Computed values

HSE06 on r²SCAN geometries predicts that an In atom (with a share of the trapped electrons; neighbours O at 2.09, 2.14, 2.15 and 2.44 Å; nearest metal In at 2.86 Å; 2.17 Å from the defect) at an O vacancy (charge 0; the missing O was bonded to 2 In and 1 Ga; nearest metals In at 1.0 Å, In at 2.2 Å, Ga at 2.9 Å, Ga at 3.4 Å and Zn at 3.7 Å) in InGaZnO4 quenched into the amorphous state at 270 K ps⁻¹ (remark: such values missed their lab check, which had only other elements; a learned potential made the glass; the structure isn't a minimum in HSE06) has a ¹¹⁵In NQCC (C_Q) of -195 MHz and an asymmetry η_Q of the quadrupole coupling tensor of 0.68.

r2SCAN gives an In atom (bonded to 6 O; 2.67 Å from the defect) at interstitial H (charge +1; as a hydroxyl; nearest metals In at 2.5 Å, In at 2.6 Å, In at 2.7 Å, In at 2.8 Å and In at 3.0 Å) in amorphous In2O3 (remark: such values missed their lab check, which had only other elements; a learned potential made the glass; the sign means little, as η is near 1) a ¹¹⁵In NQCC (C_Q) of -158 MHz and an asymmetry η_Q of the quadrupole coupling tensor of 0.90.

r2SCAN predicts that an In atom (bonded to 6 O; 2.97 Å from the defect) at interstitial H (charge -1; as H on metal; nearest metals In at 1.8 Å, In at 2.0 Å, In at 3.0 Å, Ga at 3.0 Å and Zn at 3.2 Å) in non-crystalline In–Ga–Zn oxide with [In]:[Ga]:[Zn] = 2:1:2 (remark: such values missed their lab check, which had only other elements; a learned potential made the glass; usually not the lowest form at this charge) has a ¹¹⁵In NQCC (C_Q) of 203 MHz and an asymmetry η_Q of the quadrupole coupling tensor of 0.75.

r2SCAN predicts that an In atom (bonded to 6 O at 2.13 to 2.29 Å) in non-crystalline In–Ga–Zn oxide with [In]:[Ga]:[Zn] = 10:1:1 (defect-free, melt-quenched sample 1) (remark: such values missed their lab check, which had only other elements; a learned potential made the glass) has a ¹¹⁵In NQCC (C_Q) of -219 MHz and an asymmetry η_Q of the quadrupole coupling tensor of 0.80.

LAK on r²SCAN geometries gives an In atom (with a share of the trapped electrons; neighbours O at 2.10, 2.12, 2.29 and 2.55 Å; nearest metal In at 2.84 Å; 2.72 Å from the defect) at interstitial H (charge -1; as a hydroxyl; nearest metals Ga at 2.4 Å, In at 2.6 Å, Zn at 2.7 Å, In at 2.7 Å and In at 2.9 Å) in amorphous In-Ga-Zn oxide (In:Ga:Zn = 3:1:2) (remark: such values missed their lab check, which had only other elements; a learned potential made the glass; metals trap two of the electrons, and in HSE06 such forms are almost never as stable as charge +1; includes a lasting rearrangement of the glass) a ¹¹⁵In NQCC (C_Q) of 324 MHz and an asymmetry η_Q of the quadrupole coupling tensor of 0.67.

r2SCAN gives an In atom (bonded to 5 O and 1 H; to 6 O without the defect; 1.90 Å from the defect) at an O vacancy holding two H (charge 0; as two H on metals; the missing O was bonded to 2 In, 1 Ga and 1 Zn; nearest metals Ga at 2.0 Å, In at 2.4 Å, Zn at 2.4 Å, In at 2.5 Å and In at 3.2 Å) in non-crystalline In–Ga–Zn oxide with [In]:[Ga]:[Zn] = 4:1:1 (remark: such values missed their lab check, which had only other elements; a learned potential made the glass) a ¹¹⁵In NQCC (C_Q) of 173 MHz and an asymmetry η_Q of the quadrupole coupling tensor of 0.87.

r2SCAN predicts that an In atom (with a share of the trapped electrons; neighbours O at 2.11, 2.16, 2.26 and 2.28 Å; nearest metal In at 2.72 Å; 4.43 Å from the defect) at interstitial H (charge -1; as a hydroxyl; nearest metals Ga at 2.3 Å, In at 2.5 Å, In at 2.5 Å, In at 2.8 Å and Ga at 2.9 Å) in amorphous In-Ga-Zn oxide (In:Ga:Zn = 3:1:1) (remark: such values missed their lab check, which had only other elements; a learned potential made the glass; it may ionize in a larger cell; metals trap two of the electrons, and in HSE06 such forms are almost never as stable as charge +1; includes a lasting rearrangement of the glass) has a ¹¹⁵In NQCC (C_Q) of -277 MHz and an asymmetry η_Q of the quadrupole coupling tensor of 0.56.

r2SCAN gives an In atom (bonded to 5 O at 2.07 to 2.23 Å) in amorphous In-Ga-Zn oxide (In:Ga:Zn = 3:2:1) (defect-free, quenched sample 1) (remark: such values missed their lab check, which had only other elements; a learned potential made the glass; the sign means little, as η is near 1) a ¹¹⁵In NQCC (C_Q) of 244 MHz and an asymmetry η_Q of the quadrupole coupling tensor of 0.95.

LAK on r²SCAN geometries gives an In atom (bonded to 5 O and 1 H; to 6 O without the defect; 2.00 Å from the defect) at interstitial H (charge -1; as H on metal; nearest metals In at 1.9 Å, In at 2.0 Å, Ga at 2.6 Å, Ga at 3.1 Å and In at 3.1 Å) in amorphous In-Ga-Zn oxide (In:Ga:Zn = 2:2:1) (remark: such values missed their lab check, which had only other elements; a learned potential made the glass; usually not the lowest form at this charge) a ¹¹⁵In NQCC (C_Q) of -194 MHz.

HSE06 on r²SCAN geometries gives an In atom (bonded to 6 O; 2.68 Å from the defect) at interstitial H (charge +1; as a hydroxyl; nearest metals Zn at 2.5 Å, In at 2.7 Å, Zn at 2.8 Å, Ga at 3.0 Å and Zn at 3.0 Å) in non-crystalline In–Ga–Zn oxide with [In]:[Ga]:[Zn] = 1:3:2 (remark: such values missed their lab check, which had only other elements; a learned potential made the glass) a ¹¹⁵In NQCC (C_Q) of 315 MHz.

LAK on r²SCAN geometries gives an In atom (bonded to 5 O; to 6 O without the defect; 2.35 Å from the defect) at an O vacancy (charge +2; the missing O was bonded to 4 In; nearest metals In at 2.3 Å, In at 2.3 Å, In at 2.3 Å, In at 2.5 Å and In at 3.3 Å) in amorphous InZnO_x (In/Zn = 1/1) (remark: such values missed their lab check, which had only other elements; a learned potential made the glass; the structure isn't a minimum in HSE06; includes a lasting rearrangement of the glass) a ¹¹⁵In NQCC (C_Q) of 271 MHz.

HSE06 on r²SCAN geometries predicts that an In atom (with a share of the trapped electrons; neighbours O at 2.09, 2.16, 2.29 and 2.58 Å; nearest metal In at 2.76 Å; 2.74 Å from the defect) at an O vacancy holding one H (charge -1; as H on metal; the missing O was bonded to 1 In and 2 Zn; nearest metals Zn at 1.9 Å, Zn at 2.2 Å, In at 2.4 Å, In at 2.8 Å and Zn at 3.1 Å) in non-crystalline In–Ga–Zn oxide with [In]:[Ga]:[Zn] = 2:1:3 (remark: such values missed their lab check, which had only other elements; a learned potential made the glass; it may ionize in a larger cell; metals trap two of the electrons, and in HSE06 such forms are almost never as stable as charge +1) has a ¹¹⁵In NQCC (C_Q) of 345 MHz and an asymmetry η_Q of the quadrupole coupling tensor of 0.80.

r²SCAN with semicore states gives an In atom (bonded to 5 O at 2.07 to 2.28 Å) in non-crystalline In–Ga–Zn oxide with [In]:[Ga]:[Zn] = 2:3:1 (defect-free, melt-quenched sample 2) (remark: such values missed their lab check, which had only other elements; a learned potential made the glass) a ¹¹⁵In NQCC (C_Q) of 253 MHz.

LAK on r²SCAN geometries gives an In atom (bonded to 6 O; 2.46 Å from the defect) at an O vacancy holding one H (charge -1; as H on metal; the missing O was bonded to 2 In and 2 Zn; nearest metals Zn at 1.8 Å, Zn at 1.9 Å, In at 2.1 Å, In at 2.5 Å and Zn at 3.6 Å) in non-crystalline In–Ga–Zn oxide with [In]:[Ga]:[Zn] = 4:2:3 (remark: such values missed their lab check, which had only other elements; a learned potential made the glass; it may ionize in a larger cell; metals trap two of the electrons, and in HSE06 such forms are almost never as stable as charge +1) a ¹¹⁵In NQCC (C_Q) of -281 MHz.

HSE06 on r²SCAN geometries gives an In atom (bonded to 5 O; 2.16 Å from the defect) at an O vacancy (charge +2; the missing O was bonded to 3 In and 1 Ga; nearest metals Ga at 2.1 Å, In at 2.2 Å, In at 2.6 Å, In at 2.6 Å and Ga at 3.3 Å) in amorphous InGaO_x (In/Ga = 2/1) (remark: such values missed their lab check, which had only other elements; a learned potential made the glass) a ¹¹⁵In NQCC (C_Q) of 218 MHz.

HSE06 on r²SCAN geometries gives an In atom (bonded to 6 O; 3.97 Å from the defect) at an O vacancy holding one H (charge -1; as H on metal; the missing O was bonded to 3 In; nearest metals In at 1.7 Å, In at 1.9 Å, In at 2.4 Å, Ga at 3.4 Å and In at 3.4 Å) in amorphous InGaO_x (In/Ga = 1/1) (remark: such values missed their lab check, which had only other elements; a learned potential made the glass; metals trap two of the electrons, and in HSE06 such forms are almost never as stable as charge +1) a ¹¹⁵In NQCC (C_Q) of 230 MHz.

r2SCAN predicts that an In atom (bonded to 6 O; 3.65 Å from the defect) at an O vacancy (charge 0; the missing O was bonded to 2 In and 1 Ga; nearest metals In at 1.6 Å, In at 1.8 Å, In at 2.7 Å, Ga at 2.8 Å and Ga at 3.4 Å) in non-crystalline In–Ga–Zn oxide with [In]:[Ga]:[Zn] = 2:1:1 (remark: such values missed their lab check, which had only other elements; a learned potential made the glass) has a ¹¹⁵In NQCC (C_Q) of -233 MHz and an asymmetry η_Q of the quadrupole coupling tensor of 0.84.

r²SCAN with semicore states predicts that an In atom (bonded to 5 O at 2.07 to 2.23 Å) in amorphous InZnO_x (In/Zn = 5/1) (defect-free, melt-quenched sample 2) (remark: such values missed their lab check, which had only other elements; a learned potential made the glass) has a ¹¹⁵In NQCC (C_Q) of 155 MHz.

LAK on r²SCAN geometries predicts that an In atom (bonded to 6 O; 2.53 Å from the defect) (the higher in coupling of 2 such) at interstitial H (charge +1; as a hydroxyl; nearest metals In at 2.5 Å, In at 2.5 Å, In at 3.0 Å, In at 3.0 Å and In at 3.0 Å) in amorphous In-Ga-Zn oxide (In:Ga:Zn = 5:1:3) (remark: such values missed their lab check, which had only other elements; a learned potential made the glass) has a ¹¹⁵In NQCC (C_Q) of -76 MHz.